Simulation summary

With r2SCAN+rVV10, we obtain for Tl2Se3(PF6)2 (space group P-1) a calculated band gap of 1.63 eV.